DFT results

Q: What does DFT-PBEsol give for PS4Sb3Tl4 [Cm, #8]?
A: The formation energy is -0.13 eV/atom.

Task: estimate the DFT-PBEsol result for InMnNZn2 [P4/mmm, #123].
Answer: formation energy 0.20 eV/atom

Task: estimate the PET-MAD-S 1.6 (machine-learned potential) result for BrF2NaSn [P2_1/m, #11].
Answer: formation energy -2.23 eV/atom

Experimentally, SiO2 (alpha, P3121) has a formation enthalpy of -910.94 kJ/mol (298 K).
Task: estimate the hybrid DFT (HSE06) result for SiO2 (silica) [C2/m, #12].
Answer: formation energy -2.92 eV/atom

Q: What does rev-vdW-DF2 give for ReSe8Ti3 [P-3m1, #164]?
A: The formation energy is -0.86 eV/atom.

Q: What does DFT (r2SCAN) give for CaInSn4 [Immm]?
A: The formation energy is -0.21 eV/atom.

Task: estimate the BEEF-vdW result for Co2GeSiTi2 [Pmc2_1, #26] (ordered Pmc21 structure with 25% unlike-atom pairs) (remark: doubtful: it includes the strain energy of another functional's geometry).
Answer: formation energy -0.66 eV/atom

Q: What does PET-OMat-S (machine-learned potential) give for Nb6Au7 [R-3m]?
A: The formation energy is 0.09 eV/atom.